r2SCAN meta-GGA gives Sc4Cu7Be in P-3m1 a volume of 14.5 Å³/atom.
r2SCAN meta-GGA predicts that CsBaBiTeO6 in F-43m has a shear modulus of 63 GPa and a Young's modulus of 161 GPa.
GGA-PBEsol predicts that YRu5Al7 in Imm2, orthorhombic has a shear modulus of 69 GPa and a Young's modulus of 181 GPa.
HSE06 hybrid DFT predicts that MgBe4Se2S3 in Cmc2_1, orthorhombic has a calculated least direct gap of 4.45 eV.